First-principles data

HCl attack on Ga(OH)$_2$(H$_2$O)–OZn(OH)(H$_2$O)$_2$ with rupture of the Ga–O bond in aqueous solution (molecular model of indium, gallium, zinc or tin oxides such as IGZO or ITO), pathway with the new ligand coordinating to the metal first, 3 additional explicit waters, preformed etchant complex at 1 mol/L; ωB97M-V/C-PCM//B3LYP-D4 (remark: this method missed its lab check; the change with temperature is unreliable; the metal has fewer neighbors than in many solids, so may react far more easily than its film; the metal may hold too few waters; ωB97M-V's barriers on metals are below measured ones; forms with a further bridge, which can be much lower, were left out); log10(k$_{Eyring}$/s⁻¹) per bond at 80 °C with 1 mol/L pre-associated etchant: 4.5
amorphous InGaZn$_4$O$_7$ with an amorphous Al$_2$O$_3$ overlayer, In atom (bonded to 5 O at 2.06 to 2.19 Å; 2.3 Å from the defect's centre; 2.1 Å into the amorphous InGaZn4O7 from the interface) at an O vacancy (charge 0; 1.4 Å into the amorphous InGaZn4O7 from the interface) in a stack; HSE06 ΔSCF (remark: atoms' shifts narrowly missed their lab check; one small model of the interface); In 3d BE shift (reference: mean peak position inside the amorphous InGaZn$_4$O$_7$, defect absent): -0.22 eV
aqueous cleavage of the Si-O bond of SiF-O at a corner of the cube Si8O12, whose other corners bear H (a cluster model of SiO2) by H3PO4, associative attack at 1 molar etchant, with 3 more water molecules included explicitly; r2SCAN-D4/SMD//B3LYP-D4 (remark: this method missed its lab check); Gibbs free energy barrier at 25 °C (largest rise from the reactants or any preceding minimum): 60.3 kJ mol⁻¹; log10(k$_{Eyring}$/s⁻¹) per bond at 25 °C with 1 mol/L etchant: 2.2
a-SiO$_2$ (normal density, bond-switching model), one NO molecule, at the migration bottleneck of one glass model, centred 2.48 Å from the nearest atom before gas insertion, tightest contact 2.63 Å from guest O to host O; PBE0-D3(BJ) on r2SCAN+rVV10 geometries (remark: not checked against measurements; the glass is a bond-switching model; the search can miss sites where the gas takes an electron or reacts); permeation barrier (highest point on the lowest-barrier path through the glass, relative to the free gas): 0.13 eV; energy barrier for diffusion along the easiest path through the glass (highest point minus lowest-energy site): 0.43 eV